Calculated properties

Within r²SCAN+rVV10, Cs₂GeCl₄ (space group No. 18) is found to have a magnetic moment of 0.0 μ_B/atom.
BaSr₃In₂O₆Cl₂ (space group No. 4) was studied in r²SCAN+rVV10, where its magnetic moment equals 0.0 μ_B/atom.
Within rev-vdW-DF2, disilicon dinitride oxide (Si₂ON₂) (space group No. 166) is found to have a magnetic moment of 0.0 μ_B/atom.
Within DFT-r2SCAN, SrTeI₆ (space group No. 148) is found to have a magnetic moment of 0.0 μ_B/atom.
Within HSEsol, Li3NbSe4 (space group Pna21) is found to have a magnetic moment of 0.0 μ_B/atom.
magnesium bismuthate (Bi₂MgO₆) (space group No. 150) was studied in DFT-r2SCAN, where its magnetic moment equals 0.0 μ_B/atom.
TlSr₄O₅ (space group No. 87) was studied in DFT-r2SCAN, where its magnetic moment equals 0.0 μ_B/atom.
BiIrS (space group P213) was studied in r²SCAN+rVV10, where its magnetic moment equals 0.0 μ_B/atom.
Ca2Fe2O5 (space group P-3m1) was studied in DFT-HSE06, where its magnetic moment equals 0.0 μ_B/atom.
Within r²SCAN+rVV10, Ag3S (space group P-31m) is found to have a magnetic moment of 0.0 μ_B/atom.
Within r²SCAN+rVV10, Sc₃SbTe₃ (space group No. 147) is found to have a magnetic moment of 0.0 μ_B/atom.
Within DFT-r2SCAN, SbAs₇O₂₀ (space group No. 1) is found to have a magnetic moment of 0.0 μ_B/atom.
AgCd₄InTe₂Se₄ (space group No. 5) was studied in r²SCAN+rVV10, where its magnetic moment equals 0.0 μ_B/atom.
Within r²SCAN+rVV10, HfTi₂O₆ (space group No. 2) is found to have a magnetic moment of 0.0 μ_B/atom.
Within r²SCAN+rVV10, LiMgScTe3 (space group P-31m) is found to have a magnetic moment of 0.0 μ_B/atom.
rhodium monogermanide (RhGe) (space group No. 221) was studied in DFT-r2SCAN, where its magnetic moment equals 0.2 μ_B/atom.
LiSr₄BiTe₃ (space group No. 164) was studied in r²SCAN+rVV10, where its magnetic moment equals 0.0 μ_B/atom.
Within DFT-r2SCAN, AlGeSbO₆ (space group No. 102) is found to have a magnetic moment of 0.0 μ_B/atom.
strontium iodate (Sr(IO₃)₂) (space group No. 205) was studied in DFT-r2SCAN, where its magnetic moment equals 0.0 μ_B/atom.
RbSc₁₅O₄ (space group No. 187) was studied in DFT-r2SCAN (remark: the magnetic order is undecided), where its magnetic moment equals 0.4 μ_B/atom.
HfZrO4 (space group P21/c) was studied in r²SCAN+rVV10, where its magnetic moment equals 0.0 μ_B/atom.
Zr₂₀Pd₃Ge₉ (space group No. 193) was studied in DFT-r2SCAN, where its magnetic moment equals 0.0 μ_B/atom.
Within DFT-r2SCAN, NaRhSi (space group No. 129) is found to have a magnetic moment of 0.0 μ_B/atom.
BeGeAs2 (space group I-42d) was studied in DFT-r2SCAN, where its magnetic moment equals 0.0 μ_B/atom.
Within DFT-r2SCAN, NaV₈S₁₀ (space group No. 6) (remark: the magnetic order is undecided) is found to have a magnetic moment of 0.1 μ_B/atom.
La₂ZnO₄ (space group No. 138) was studied in DFT-HSE06, where its magnetic moment equals 0.0 μ_B/atom.
CoHPO₃·H₂O (space group No. 29) was studied in r²SCAN+U+rVV10, where its magnetic moment equals 0.0 μ_B/atom.
Within DFT-r2SCAN, K2MoO3S (space group C2/m) is found to have a magnetic moment of 0.0 μ_B/atom.
Within r²SCAN+D4, tantalum(IV) selenide (TaSe₂) (space group No. 40) is found to have a magnetic moment of 0.0 μ_B/atom.
Within DFT-r2SCAN, Ti3Nb7B20 (space group Pmmm) is found to have a magnetic moment of 0.0 μ_B/atom.
Within HSEsol, Cs₄Be₃As₂S₂ (space group No. 66) is found to have a magnetic moment of 0.0 μ_B/atom.
Nb₂WSi₂ (space group No. 127) was studied in DFT-r2SCAN, where its magnetic moment equals 0.0 μ_B/atom.